Calculated properties

[r²SCAN+SOC] double perovskite WCaBa2O6 (Fm-3m), holes: Seebeck coefficient at 900 K and a carrier concentration of 1e+18 cm⁻³ = 859 uV/K, Seebeck coefficient at 900 K and a carrier concentration of 1e+19 cm⁻³ = 660 uV/K, Seebeck coefficient at 900 K and a carrier concentration of 1e+20 cm⁻³ = 462 uV/K, Seebeck coefficient at 900 K and a carrier concentration of 1e+21 cm⁻³ = 263 uV/K
[r²SCAN+SOC] perovskite BiSrO3, holes (remark: The undoped crystal's own electrons and holes change the coefficient by 10 μV/K or more up to 10¹⁸ per cm³ at 600 K and up to 10¹⁹ at 900 K, and the second set's often at heavier doping and lower temperature too. Those values, of which some even have their sign reversed, hang on the gap, and on giving electrons and holes the same relaxation time. r2SCAN usually makes a gap too narrow. HSE06 gives these bands a gap of 1.06 eV): Seebeck coefficient at 900 K and a carrier concentration of 1e+18 cm⁻³ = -80 uV/K, Seebeck coefficient at 900 K and a carrier concentration of 1e+19 cm⁻³ = 326 uV/K, Seebeck coefficient at 900 K and a carrier concentration of 1e+20 cm⁻³ = 347 uV/K, Seebeck coefficient at 900 K and a carrier concentration of 1e+21 cm⁻³ = 153 uV/K
[HSE06+SOC] Hf3ZrO8 (P1), holes: Seebeck coefficient at 900 K and a carrier concentration of 1e+18 cm⁻³ = 828 uV/K, Seebeck coefficient at 900 K and a carrier concentration of 1e+19 cm⁻³ = 629 uV/K, Seebeck coefficient at 900 K and a carrier concentration of 1e+20 cm⁻³ = 432 uV/K, Seebeck coefficient at 900 K and a carrier concentration of 1e+21 cm⁻³ = 243 uV/K
[HSE06+SOC] Sr2SiSe2S2 (P21/m), holes: Seebeck coefficient at 900 K and a carrier concentration of 1e+18 cm⁻³ = 706 uV/K, Seebeck coefficient at 900 K and a carrier concentration of 1e+19 cm⁻³ = 507 uV/K, Seebeck coefficient at 900 K and a carrier concentration of 1e+20 cm⁻³ = 310 uV/K, Seebeck coefficient at 900 K and a carrier concentration of 1e+21 cm⁻³ = 120 uV/K